Calculated properties

revM11 predicts that Hg_Al (site 4 of 5) in trigonal InAl₅As₄Sb₂ in #156 (1 out of 20) has a calculated energy gap between occupied and unoccupied states of 0.000 eV.
SevenNet-0 (machine-learned potential) predicts that Ta_Zr in tetragonal Zr₂RuPt₃Si₄ in #115 (1 out of 8) has an energy of substitution of 1.76 eV.
r2SCAN+SOC gives monoclinic TiMo₂NbC₄ (010) in #12 (thickness t = 4.6 Å) a work function of 4.10 eV.
DFT-HSE06 predicts that trigonal La₄Au₂Ag₃ (10-10) in #164 (thickness t = 8.8 Å) has a work function of 3.00 eV.
DFT-r2SCAN predicts that orthorhombic MgHgTe₂ in #31 has a bulk modulus B of 39 GPa.
MACE-MPA-0 (machine-learned potential) predicts that Cr_W× in tetragonal WCr₂PtN in #123 (supercell size: 40 atoms, reference: pure elements) has a defect formation enthalpy ΔH_f of -0.12 eV.
vdW-DF2 gives a thin (110)-oriented layer of TiRh₈ (parent-cubic {100} orientation, thickness of about 11 Å, with replacement of the outermost rhodium by platinum) an electronic density of states near the Fermi level (within about 0.2 eV) of 1.063 states/eV per atom.
DFT-HSE06 predicts that tetragonal La₄HfAs₅ in #79 has an electronic density of states near the Fermi level (within about 0.2 eV) of 0.186 states/eV per atom.
DFT-r2SCAN predicts that monoclinic GaAl₂B₂P₂N₃ in #8 has a formation energy of -0.51 eV atom⁻¹.
SG4 gives monoclinic Ba₂Cu₂O₃ (100) in #12 (thickness t = 6.5 Å) a surface energy σ of 0.48 J/m².
DFT-r2SCAN gives a neutral C interstitial in ScZr3Sn2 in P-4m2 (24-atom cell, from the pure elements) a defect formation enthalpy ΔH_f of -0.98 eV.
DFT-r2SCAN predicts that tetragonal Ta₄CuGa in #97 has an a of 6.253 Å and a c lattice constant of 5.013 Å.
r2SCAN+rVV10 gives tetragonal AuCu₂Zn in #119 a calculated bandgap of 0.00 eV.
DFT-r2SCAN gives Sn substituting for As in MgRuAs in Pnma (1 in 8) an electronic density of states near the Fermi level (within about 0.4 eV) of 0.406 states/eV per atom.
TASK gives the (010) surface of Mg3S2Se in Immm (7.9 Å film) a valence band maximum below the vacuum level of 5.07 eV.
MS-PBEl gives the (110) surface of cubic Rb3Bi in Fm-3m (9.5 Å film) an electron affinity χ of 2.38 eV.